How well do first-principles methods describe alpha-YSF?

Lattice constant a: calculated: PBEsol 3.734 Å; HSE06 3.769 Å; r2SCAN 3.777 Å | lab: 3.77 Å (α (PbFCl type), X-ray powder diffraction)
Lattice constant c: calculated: HSE06 6.818 Å; r2SCAN 6.82 Å; PBEsol 6.772 Å | lab: 6.8 Å (α (PbFCl type), X-ray powder diffraction)
Density: calculated: HSE06 4.8 g/cm³; PBE 4.72 g/cm³; PBEsol 4.923 g/cm³; r2SCAN 4.78 g/cm³; optB86b-vdW 4.82 g/cm³; r2SCAN+rVV10 4.83 g/cm³ | lab: 4.79 g/cm³ (tetragonal PbFCl type, X-ray density)